DD-PBE0 on HSE06 geometries predicts that Au on C's site in C (space group Fd-3m) (charge 0, spin 3/2, about Td symmetry, nucleus: C with 3 C at 1.49 Å and 1 Au at 1.91 Å, 1.91 Å from the atom with the most spin, mean of 4 alike) has an isotropic ¹³C hyperfine coupling constant of 13.9 MHz, a b(¹³C) (where A∥ = a + 2b) of 14.7 MHz and a spin density integrated over the atom's Voronoi cell of 0.370 electrons.

PBEsol on HSE06 geometries predicts that F replacing C adjacent to vanadium replacing Si in 4H-silicon carbide (space group P63mc) (4H polytype, charge +1, spin 3/2, on the hexagonal site of C and the quasi-cubic site of Si, about C1 symmetry, nucleus: C with 3 Si at 1.85 to 1.86 Å and 1 V at 2.03 Å, 2.03 Å from the atom with the most spin) (remark: this charge is never the stable one; a state with opposed spins is lower; the ground state is unsure) has an isotropic ¹³C hyperfine coupling constant of -9.35 MHz, a b(¹³C) (where A∥ = a + 2b) of 0.27 MHz and a spin density integrated over the atom's Voronoi cell of 0.000 electrons.